{"formula": "a-In-Ga-O (cation ratio In:Ga = 1:2)", "case": "O atom (bonded to 2 In and 1 Ga; 3.76 Å from the defect) at an O vacancy (charge 0; the missing O was bonded to 2 In and 2 Ga; nearest metals Ga at 1.5 Å, In at 1.8 Å, In at 2.2 Å, Ga at 2.5 Å and Ga at 3.7 Å)", "xc": "LAK on r²SCAN geometries", "remark": "such values missed their lab check; a learned potential made the glass", "¹⁷O C_Q [MHz]": 5.51}
{"formula": "a-In-Ga-O (cation ratio In:Ga = 2:1)", "case": "O atom (bonded to 3 In and 1 Ga; 3.46 Å from the defect) at interstitial H (charge +1; as a hydroxyl; nearest metals Ga at 2.4 Å, Ga at 2.4 Å, Ga at 2.4 Å, In at 2.8 Å and In at 2.9 Å)", "xc": "HSE06 on r²SCAN geometries", "remark": "such values missed their lab check; a learned potential made the glass", "¹⁷O C_Q [MHz]": -2.51}
{"formula": "amorphous Ga-Zn oxide (Ga:Zn = 2:1)", "case": "O atom (bonded to 3 Ga; 4.00 Å from the defect) at an O vacancy holding one H (charge +1; as H on metal; the missing O was bonded to 3 Ga; nearest metals Ga at 1.8 Å, Ga at 1.9 Å, Ga at 2.8 Å, Ga at 3.5 Å and Ga at 3.7 Å)", "xc": "r²SCAN", "remark": "such values missed their lab check; a learned potential made the glass; includes a lasting rearrangement of the glass", "¹⁷O C_Q [MHz]": 5.62, "asymmetry parameter η of the electric field gradient tensor": 0.30}
{"formula": "amorphous mixed oxide of indium, gallium and zinc in the atomic proportions 4:1:1", "case": "O atom (bonded to 4 In; 2.90 Å from the defect) at interstitial H (charge -1; as a hydroxyl; nearest metals Ga at 2.5 Å, Ga at 2.5 Å, In at 2.6 Å, In at 2.7 Å and In at 2.8 Å)", "xc": "r²SCAN", "remark": "such values missed their lab check; a learned potential made the glass; the structure isn't a minimum in HSE06; metals trap two of the electrons, and in HSE06 such forms are almost never as stable as charge +1", "¹⁷O C_Q [MHz]": 1.59, "asymmetry parameter η of the electric field gradient tensor": 0.88}
{"formula": "amorphous In2O3", "case": "O atom (bonded to 3 In; 3.59 Å from the defect) at interstitial H (charge -1; as H on metal; nearest metals In at 1.7 Å, In at 3.1 Å, In at 3.1 Å, In at 3.2 Å and In at 3.5 Å)", "xc": "HSE06 on r²SCAN geometries", "remark": "such values missed their lab check; a learned potential made the glass; usually not the lowest form at this charge; includes a lasting rearrangement of the glass", "¹⁷O C_Q [MHz]": 6.03}
{"formula": "amorphous mixed oxide of indium, gallium and zinc in the atomic proportions 2:3:1", "case": "O atom (bonded to 3 Ga and 1 Zn; 3.61 Å from the defect) at an O vacancy with one H 2.9 Å away (charge -1; as H on metal; the missing O was bonded to 1 In and 2 Ga; the metals nearest to the vacant site are Ga at 1.4 Å, Ga at 1.6 Å, In at 2.2 Å, Ga at 2.8 Å and Ga at 3.5 Å)", "xc": "r²SCAN", "remark": "such values missed their lab check; a learned potential made the glass; metals trap two of the electrons, and in HSE06 such forms are almost never as stable as charge +1", "¹⁷O C_Q [MHz]": 2.07, "asymmetry parameter η of the electric field gradient tensor": 0.43}
{"formula": "amorphous mixed oxide of indium, gallium and zinc in the atomic proportions 1:4:1", "case": "O atom (bonded to 3 Ga and 1 Zn; 3.06 Å from the defect) at interstitial H (charge +1; as a hydroxyl; nearest metals Zn at 2.5 Å, Ga at 2.6 Å, In at 2.6 Å, Ga at 2.8 Å and Ga at 2.8 Å)", "xc": "HSE06 on r²SCAN geometries", "remark": "such values missed their lab check; a learned potential made the glass; includes a lasting rearrangement of the glass", "¹⁷O C_Q [MHz]": -1.31}
{"formula": "amorphous InGaZnO4 cooled from the melt at 3 K/ps", "case": "O atom (bonded to 2 In and 1 Ga at 1.81 to 2.20 Å), defect-free quenched configuration #6", "xc": "LAK on r²SCAN geometries", "remark": "such values missed their lab check; a learned potential made the glass", "¹⁷O C_Q [MHz]": 5.05}
{"formula": "amorphous In-Zn oxide (In:Zn = 2:1)", "case": "O atom (bonded to 3 In at 2.05 to 2.12 Å), defect-free, quenched sample 3", "xc": "LAK on r²SCAN geometries", "remark": "such values missed their lab check; a learned potential made the glass", "¹⁷O C_Q [MHz]": 3.47}
{"formula": "amorphous mixed oxide of indium, gallium and zinc in the atomic proportions 1:3:2", "case": "O atom (bonded to 2 In, 1 Ga and 1 Zn; 3.40 Å from the defect) at an O vacancy (charge 0; the missing O was bonded to 1 In and 2 Zn; nearest metals Zn at 1.8 Å, In at 1.8 Å, Zn at 1.8 Å, In at 3.4 Å and In at 3.4 Å)", "xc": "r²SCAN", "remark": "such values missed their lab check; a learned potential made the glass", "¹⁷O C_Q [MHz]": -2.36, "asymmetry parameter η of the electric field gradient tensor": 0.86}
{"formula": "amorphous Ga-Zn oxide (Ga:Zn = 5:1)", "case": "O atom (bonded to 2 Ga and 1 Zn; 2.69 Å from the defect) at an O vacancy (charge 0; the missing O was bonded to 3 Ga; nearest metals Ga at 1.5 Å, Ga at 1.7 Å, Ga at 2.4 Å, Ga at 3.1 Å and Ga at 3.4 Å)", "xc": "LAK on r²SCAN geometries", "remark": "such values missed their lab check; a learned potential made the glass", "¹⁷O C_Q [MHz]": 4.78}
{"formula": "amorphous mixed oxide of indium, gallium and zinc in the atomic proportions 3:2:1", "case": "O atom (bonded to 3 In and 1 Ga; 3.90 Å from the defect) at an O vacancy holding one H (charge +1; as H on metal; the missing O was bonded to 1 In, 1 Ga and 1 Zn; nearest metals Ga at 1.8 Å, In at 2.1 Å, Zn at 2.3 Å, Ga at 3.1 Å and In at 3.7 Å)", "xc": "r²SCAN", "remark": "such values missed their lab check; a learned potential made the glass; the sign means little, as η is near 1", "¹⁷O C_Q [MHz]": 2.33, "asymmetry parameter η of the electric field gradient tensor": 0.90}
{"formula": "a-In-Ga-O (cation ratio In:Ga = 1:1)", "case": "O atom (bonded to 1 In and 3 Ga; 3.27 Å from the defect) at an O vacancy with one H 3.4 Å away (charge -1; as H on metal; the missing O was bonded to 3 In and 1 Ga; the metals nearest to the vacant site are In at 1.5 Å, In at 2.0 Å, Ga at 2.2 Å, In at 3.3 Å and Ga at 3.6 Å)", "xc": "LAK on r²SCAN geometries", "remark": "such values missed their lab check; a learned potential made the glass; metals trap two of the electrons, and in HSE06 such forms are almost never as stable as charge +1", "¹⁷O C_Q [MHz]": 3.26}
{"formula": "amorphous In-Ga-Zn oxide (In:Ga:Zn = 3:1:1)", "case": "O atom (bonded to 3 In and 1 Ga; 3.77 Å from the defect) at interstitial H (charge -1; as a hydroxyl; nearest metals Ga at 2.4 Å, In at 2.5 Å, In at 2.6 Å, Ga at 2.9 Å and In at 3.1 Å)", "xc": "r²SCAN", "remark": "such values missed their lab check; a learned potential made the glass; it may ionize in a larger cell; metals trap two of the electrons, and in HSE06 such forms are almost never as stable as charge +1; includes a lasting rearrangement of the glass", "¹⁷O C_Q [MHz]": 2.33, "asymmetry parameter η of the electric field gradient tensor": 0.25}
{"formula": "amorphous In-Zn oxide (In:Zn = 1:2)", "case": "O atom (bonded to 2 In and 2 Zn; to 1 In and 3 Zn without the defect; 2.90 Å from the defect) at interstitial H (charge -1; as a hydroxyl; nearest metals Zn at 2.3 Å, Zn at 2.5 Å, In at 2.6 Å, In at 2.6 Å and In at 2.8 Å)", "xc": "LAK on r²SCAN geometries", "remark": "such values missed their lab check; a learned potential made the glass; it may ionize in a larger cell; metals trap two of the electrons, and in HSE06 such forms are almost never as stable as charge +1; includes a lasting rearrangement of the glass", "¹⁷O C_Q [MHz]": -2.73}
{"formula": "amorphous In-Ga oxide (In:Ga = 3:1)", "case": "O atom (bonded to 3 Ga; 3.08 Å from the defect) at an O vacancy (charge 0; the missing O was bonded to 3 In and 1 Ga; nearest metals In at 1.7 Å, In at 2.0 Å, Ga at 2.4 Å, In at 2.7 Å and In at 3.6 Å)", "xc": "r²SCAN", "remark": "such values missed their lab check; a learned potential made the glass", "¹⁷O C_Q [MHz]": 4.91, "asymmetry parameter η of the electric field gradient tensor": 0.12}
{"formula": "amorphous mixed oxide of indium, gallium and zinc in the atomic proportions 2:1:1", "case": "O atom (bonded to 2 Ga and 1 Zn; 3.43 Å from the defect) at interstitial H (charge +1; as a hydroxyl; nearest metals Ga at 2.4 Å, Ga at 2.6 Å, Ga at 2.8 Å, In at 3.1 Å and Zn at 3.1 Å)", "xc": "r²SCAN", "remark": "such values missed their lab check; a learned potential made the glass", "¹⁷O C_Q [MHz]": -4.65, "asymmetry parameter η of the electric field gradient tensor": 0.29}
{"formula": "amorphous mixed oxide of indium, gallium and zinc in the atomic proportions 1:1:4", "case": "O atom (bonded to 1 Ga and 3 Zn; 3.24 Å from the defect) at an O vacancy (charge 0; the missing O was bonded to 4 Zn; nearest metals Zn at 1.6 Å, Zn at 1.7 Å, Zn at 1.8 Å, Zn at 1.8 Å and Ga at 3.5 Å)", "xc": "r²SCAN", "remark": "such values missed their lab check; a learned potential made the glass", "¹⁷O C_Q [MHz]": 3.03, "asymmetry parameter η of the electric field gradient tensor": 0.62}
{"formula": "a-In-Zn-O (cation ratio In:Zn = 1:3)", "case": "O atom (neighbours Zn at 1.87 Å (which has 4 O), Zn at 1.88 Å (4 O), Zn at 1.93 Å (4 O); 2.94 Å from the defect) at an O vacancy (charge 0; the missing O was bonded to 2 In and 1 Zn; nearest metals In at 2.0 Å, In at 2.1 Å, Zn at 2.6 Å, Zn at 2.8 Å and Zn at 3.4 Å)", "xc": "HSE06 on r²SCAN geometries", "remark": "such values missed their lab check; a learned potential made the glass; it may ionize in a larger cell", "¹⁷O C_Q [MHz]": 3.71, "asymmetry parameter η of the electric field gradient tensor": 0.74}
{"formula": "amorphous In-Zn oxide (In:Zn = 5:1)", "case": "O atom (bonded to 4 In at 2.08 to 2.32 Å), defect-free, quenched sample 5", "xc": "r²SCAN with semicore states", "remark": "such values missed their lab check; a learned potential made the glass", "¹⁷O C_Q [MHz]": 2.59}
{"formula": "amorphous In-Ga-Zn oxide (In:Ga:Zn = 10:1:1)", "case": "O atom (bonded to 3 In and 1 Zn; 3.01 Å from the defect) at an O vacancy holding one H (charge -1; as H on metal; the missing O was bonded to 2 In and 1 Ga; nearest metals In at 1.6 Å, In at 2.1 Å, Ga at 2.4 Å, Zn at 3.6 Å and In at 3.9 Å)", "xc": "LAK on r²SCAN geometries", "remark": "such values missed their lab check; a learned potential made the glass; it may ionize in a larger cell; metals trap two of the electrons, and in HSE06 such forms are almost never as stable as charge +1", "¹⁷O C_Q [MHz]": 2.03}
{"formula": "a-Ga-Zn-O (cation ratio Ga:Zn = 1:1)", "case": "O atom (bonded to 4 Zn at 1.92 to 2.03 Å), defect-free quenched configuration #3", "xc": "LAK on r²SCAN geometries", "remark": "such values missed their lab check; a learned potential made the glass", "¹⁷O C_Q [MHz]": -2.44}
{"formula": "a-In-Ga-O (cation ratio In:Ga = 1:5)", "case": "O atom (bonded to 1 In and 2 Ga at 1.91 to 2.14 Å), defect-free quenched configuration #8", "xc": "LAK on r²SCAN geometries", "remark": "such values missed their lab check; a learned potential made the glass", "¹⁷O C_Q [MHz]": 5.55}
{"formula": "amorphous mixed oxide of indium, gallium and zinc in the atomic proportions 3:1:2", "case": "O atom (bonded to 1 In, 1 Ga and 1 Zn; 2.48 Å from the defect) at interstitial H (charge +1; as a hydroxyl; nearest metals Zn at 2.3 Å, Zn at 2.5 Å, Zn at 2.8 Å, Ga at 3.1 Å and Zn at 3.1 Å)", "xc": "HSE06 on r²SCAN geometries", "remark": "such values missed their lab check; a learned potential made the glass", "¹⁷O C_Q [MHz]": 5.10}